DFT results

| compound | symmetry | method | result |
|---|---|---|---|
| Pm-3m YPd3(100) on P-42m AgIn5Se8(001) | - | r²SCAN+rVV10 | shortest distance across 2.44 Å; interface dipole -1.77 eV |
| Ga2InN3 | Cm, No. 8 | HSE06 | complexity factor of the electrons in HSE06 1; electron mass in HSE06, in the lightest direction 0.16 mₑ; electron mass in HSE06, in the heaviest direction 0.17 mₑ; least vertical distance from the electrons' band to the next, near its edge, in HSE06 2.48 eV; assured complexity factor of the electrons in HSE06 1; assured density-of-states mass of the electrons in HSE06 0.16 mₑ |
| Fm-3m Ir(111) on Fm-3m RbCl(100) | - | r²SCAN+rVV10 | shortest distance across 2.53 Å; interface dipole 2.04 eV |
| Bi2O2Se (112)/GeS (100) interface | - | r²SCAN+rVV10 | work of separation 0.432 J/m²; shortest distance across 2.96 Å; interface dipole -0.237 eV |